Calculated properties

crystal & space group & case & theory & remark & result \\
\hline
CaEuFe$_{4}$Si$_{4}$ & Cmmm & - & HSE & - & electronic density of states near the Fermi level (within about 0.2 eV) 0.304 states/eV per atom; spin polarization near the Fermi level 19.51 %; highest spin magnetic moment among all atomic sites 6.873 μB \\
Sc$_{4}$IrCu$_{3}$ & I4/mmm & I4/mmm-ordered, unlike-pair fraction 50% & GGA-PBEsol & - & electronic density of states near the Fermi level (within about 0.4 eV) 0.724 states/eV per atom; E − E(P4/mmm ordering) -18.15 meV atom⁻¹ \\
ordered BaSi$_{0.25}$Ge$_{0.75}$ & Cm & uniaxially strained by +1.6% along [010] & r²SCAN & - & atomic volume 33.1 Å³/atom \\
SrMg$_{2}$Au$_{2}$Si$_{2}$ & R$\bar{3}$m & - & optB88-vdW & - & electronic density of states near the Fermi level (within about 0.2 eV) 0.215 states/eV per atom \\
Ba3GeAlSn2 & Imm2 & -3% uniaxial strain along [100] & GGA-PBEsol & - & electronic density of states near the Fermi level (within about 0.2 eV) 0.528 states/eV per atom; strain energy E$_{s}$ 6.167 meV atom⁻¹; applied uniaxial stress (σ > 0 for tension) -1.933 GPa \\
LiGe2As3 & Imm2 & - & r²SCAN & - & electronic density of states near the Fermi level (within about 0.2 eV) 0.049 states/eV per atom \\
ErV2 & P6/mmm & - & MACE-MPA-0 (machine-learned potential) & doubtful: it relaxed to a cell whose proportions differ from the given one's by over 8% & elastic modulus C$_{11}$ -49.27 GPa; elastic modulus C$_{12}$ 256.1 GPa; elastic modulus C$_{13}$ 61.26 GPa; elastic modulus C$_{33}$ 83.84 GPa; elastic modulus C$_{44}$ 33.84 GPa \\
AuSnBi & F$\bar{4}$3m & - & rVV10 & without LO-TO splitting & highest phonon wavenumber at q = 0 (without LO–TO splitting) 85 cm-1 \\
ordered SnS$_{1.5}$Se$_{0.5}$ & P$\bar{1}$ & (001)-plane biaxial strain: -1.2% & HSE06+D3(BJ) & - & computed band-gap energy 1.51 eV \\
ordered Cs$_{0.5}$K$_{0.5}$NaTe & I$\bar{4}$m2 & - & optB88-vdW & doubtful: it includes the strain energy of another functional's geometry & E − E(P4mm ordering) -4.018 meV atom⁻¹ \\
HfZrVS$_{6}$ & Cm & ferromagnetic (110) planes stacked antiferromagnetically & rVV10 & - & atomic volume 21.3 Å³/atom \\
Sc$_{2}$Se$_{2}$Te & Immm & (001)-plane biaxial strain: +1% & PET-OMat-S (machine-learned potential) & - & atomic volume 27.6 Å³/atom \\
SrCd$_{5}$Bi$_{4}$ & P$\bar{3}$m1 & uniaxially strained by -0.5% along [11$\bar{2}$0] & vdW-DF & - & electronic density of states near the Fermi level (within about 0.2 eV) 0.267 states/eV per atom \\
Zr$_{10}$CrW & P$\bar{1}$ & - & GGA-PBEsol & without LO-TO splitting & highest phonon wavenumber at q = 0 (without LO–TO splitting) 200 cm-1 \\
Y$_{6}$Sc$_{2}$O & Fm$\bar{3}$m & - & MACE-MPA-0 (machine-learned potential) & - & bulk modulus B$_{0}$ 55 GPa \\
Ni$_{2}$Al$_{3}$ & P$\bar{3}$m1 & fixed Rh$_{2}$Al$_{3}$ cell & r²SCAN & - & computed band-gap energy 0.00 eV \\